Simulation summary

compound; system; method; remark; transition level above valence band of Si (0/-1) [eV]; transition level below conduction band of Si (0/-1) [eV]; transition level above valence band of amorphous SiO2 (0/-1) [eV]; transition level below conduction band of amorphous SiO2 (0/-1) [eV]
H at an interstitial site near the interface between (001)-oriented silicon and its SiO2 overlayer in model 2; interface 1, 7.3 Å deep in Si, 2 bonded Si neighbours when charged +1, 1 when charged -1; HSE06; "one site in one model; a metastable level; its depth differs with its charge; this method missed its lab check"; 0.64; 0.48; 4.39; 3.08